Simulation summary

We ran rev-vdW-DF2 on TiCl4* → TiCl3* + Cl* on the Si-terminated C54-TiSi2(111) surface (remark: this method puts whole depositions too far uphill) and found that its reaction energy with each species adsorbed separately is -0.07 eV. When a chromium substitutional on indium (Cr_In) in c-indium sesquioxide (charge +1, spin 1, on the In site with 6 O at a mean 2.19 Å, about C2 symmetry, nucleus: In with 6 O at 2.12 to 2.32 Å, 3.37 Å from the atom with the most spin, mean of 2 alike) is calculated with DD-PBE0 on HSE06 geometries, the quadrupolar coupling constant CQ of ¹¹⁵In is -100 MHz and the atomic spin population (Voronoi partitioning) is 0.003 electrons. When an O atom (in C3H5O; bonded to C, and to Si of the surface) of reacted EtCOOH (split into C3H5O (on Co and Si) and OH (on Si)) on clean CoSi2(111) surface with Si–Co–Si trilayer termination (θ = 0.91 nm⁻²) is calculated with r2SCAN+rVV10 (remark: other products may be lower), the length of the O–C bond is 1.32 Å, the r(O_ads–Si_surf) is 1.75 Å and the perpendicular height above the outermost heavy atom of the adsorbate-free substrate is 1.6 Å. When CH2CCHCCH* → CH2CCH* + CHC* on Al-terminated RuAl(100) is calculated with r2SCAN+rVV10//rev-vdW-DF2 (remark: not checked against measurements), the reaction energy with each species adsorbed separately is 0.74 eV. We ran transition-state theory on optB88-vdW//r2SCAN+rVV10 on the reaction MoCp2H2 → MoH(C5H5)2* + H* (MoCp2H2 = bis(cyclopentadienyl)dihydridomolybdenum) on bare W(110) (1.13 nm² cell, gas at 10 Pa) (remark: r2SCAN+rVV10 missed its lab check on sticking probabilities) and found that its log10 of the backward rate constant (s⁻¹) at 250 °C is 8.7 and its log10 of the reactive sticking probability at 250 °C is 0.0. When MoCl4 adsorbed on Si-terminated hexagonal MoSi2(10-11) is calculated with detailed balance with unit sticking on RPBE//rev-vdW-DF2 (remark: the same calculation in rev-vdW-DF2 missed its lab check on binding energies; the surface itself rearranges; some starts fell apart, so it may be short-lived), the base-10 logarithm of the desorption rate constant in s⁻¹ at 200 °C is 10.8, the base-10 logarithm of the desorption rate constant in s⁻¹ at 300 °C is 12.1 and the base-10 logarithm of the desorption rate constant in s⁻¹ at 400 °C is 12.9. We ran B3LYP-D4/C-PCM on the first transition state in the aqueous cleavage of the Si-H bond of SiHF2-H by water (3 further explicit waters, in pure water, associative path; at this point: Si-O forms and H transfer) and found that its d(Si–H) for the bond to the leaving group is 1.494 Å, its absolute value of the imaginary frequency is 128 1/cm, its internuclear distance of the nascent Si–O bond is 1.910 Å and its attack angle relative to the bond to the leaving group is 155 degrees. We ran r2SCAN+rVV10 on a rocksalt MgO/CaO (110) superlattice (3 and 1 cation planes in turn, stress-free, space group Pmmm) (remark: not checked against measurements) and found that its ECN of Ca is 6, its maximum Ca displacement from the ideal position is 0.00 Å and its maximum O displacement from the ideal position is 0.15 Å. When the reaction SiClF3* → SiF3* + Cl* on Si-terminated PtSi(011) (axes b < a < c) is calculated with RPBE//rev-vdW-DF2 (remark: not checked against measurements), the reaction energy with each species adsorbed separately is -1.22 eV. When niobium digermanide (P6_222, #180) (at the r2SCAN equilibrium geometry) is calculated with HSE06 + Boltzmann transport with a constant mean free path (remark: not checked against measurements), the transverse ordinary magnetoresistance Δρ/ρ0 (three-axis mean, B × mean free path = 100 T·nm) is 1.2 %, the transverse ordinary magnetoresistance Δρ/ρ0 (three-axis mean, B × mean free path = 1000 T·nm) is 40 %, the orbital magnetoresistance with field parallel to current (average of three axes, B times mean free path = 100 T nm) is 0.64 % and the orbital magnetoresistance with field parallel to current (average of three axes, B times mean free path = 1000 T nm) is 18 %. We ran DD-RSH-CAM on a sulfur substitutional on oxygen (S_O) in rutile stannic oxide and found that its nearest-neighbour S–O distance, charge state +6 is 1.51 Å, its off-center displacement of S (charge state +6) is 1.80 Å, its nearest-neighbour S–O distance, charge state +4 is 1.58 Å, its off-center displacement of S (charge state +4) is 1.50 Å, its nearest-neighbour S–Sn distance, charge state 0 is 2.32 Å and its off-center displacement of S (charge state 0) is 0.42 Å. When Ru interstitial in a-Zr2Al2O7 (+2 charge state, Fermi level at the middle of the gap, averaged over supercells using the most stable site in each) is calculated with r2SCAN+rVV10 on r2SCAN geometries (remark: not checked against measurements; a learned potential made the glass; the glass settled further in some cells), the E_sol vs. bulk Ru is 2.48 eV and the dissolution energy with respect to a free Ru atom is -4.19 eV. When the etch step HF(g) → F (on 3 Mo) + H (on 3 Mo) (HF breaking its H-F bond) on clean Mo(110) slab (1.12 nm^2 surface supercell) is calculated with r2SCAN+rVV10 (remark: not checked against measurements), the energy of adsorption before the reaction step (negative if bound) is -0.41 eV and the reaction energy relative to the separated reactants is -2.27 eV. When a chromium substitutional on hafnium (Cr_Hf) in monoclinic hafnium dioxide (defect charge -1, electron spin 3/2, point symmetry ~C1) is calculated with DD-PBE0 on HSE06 geometries, the total spin population on the Cr atoms is 2.88 electrons, the total spin population on the Hf atoms is 0.02 electrons and the total spin population on the O atoms is 0.10 electrons. We ran PBEsol on an anatase TiO2 supercell of 16 formula units with 1 Al substituting for Ti and 1 Cl for O (energetically preferred among sampled configurations, mechanically free) (remark: the same calculation in r2SCAN+rVV10 missed its lab check; the rutile cell can't hold a distortion that may lower it; these methods wrongly put other TiO2 phases below rutile) and found that its relative phase energy E − E(rutile) is -22.8 meV per formula unit. When a Zn atom (neighbours O at 1.93, 1.93 and 2.01 Å; H at 1.78 Å; nearest metal Zn at 2.71 Å; 1.78 Å from the defect) at an O vacancy holding one H (charge +1; as H on metal; the missing O was bonded to 4 Zn; nearest metals Zn at 1.8 Å, Zn at 1.9 Å, Zn at 1.9 Å, Zn at 2.7 Å and Ga at 3.8 Å) in gallium zinc oxide (amorphous, 1 Ga per 5 Zn) is calculated with r²SCAN (remark: not checked against measurements; a learned potential made the glass; without the cell's charged background, about 0.2 eV higher per unit of positive charge; with the core hole its sign may differ), the initial-state Zn 1s core-level binding energy shift relative to the Zn average in the defect-free film is 0.96 eV and the ΔEB(Zn 1s, initial state) with respect to the same site in the defect-free cell is 1.14 eV.